Simulation summary

compound, space group, theory, result
GeHgO6Te, "P312, trigonal", Boltzmann equation in r2SCAN, "share of the lattice thermal conductivity that is tunnelling between modes at 300 K by the Boltzmann equation in r2SCAN 3.45 %; ratio of the best direction's lattice thermal conductivity to the worst's at 300 K by the Boltzmann equation in r2SCAN 2.25; lattice thermal conductivity in its worst direction at 300 K by the Boltzmann equation in r2SCAN 3.42 W/(m K); mean width of the phonons, as a share of their frequency, at 300 K by the Boltzmann equation in r2SCAN 1.26 %; mean lattice thermal conductivity in r2SCAN at 300 K 6.3 W/(m K)"
N3SrW, "P1, triclinic", Boltzmann equation in r2SCAN, "share of the lattice thermal conductivity that is tunnelling between modes at 300 K by the Boltzmann equation in r2SCAN 2.17 %; ratio of the best direction's lattice thermal conductivity to the worst's at 300 K by the Boltzmann equation in r2SCAN 2.20; lattice thermal conductivity in r2SCAN at 300 K in the worst direction 4.43 W/(m K); mean width of the phonons, as a share of their frequency, at 300 K by the Boltzmann equation in r2SCAN 1.39 %; mean lattice thermal conductivity at 300 K by the Boltzmann equation in r2SCAN 6.94 W/(m K)"